Computed values

Ti<sub>2</sub>PbBaO<sub>6</sub> (I4mm); PBE (remark: doubtful: the cell and its end members may not have kept one structure); energy of mixing ΔE<sub>mix</sub> (reference states: PbTiO<sub>3</sub> and BaTiO<sub>3</sub>, both in space group P4mm) 0.449 meV/atom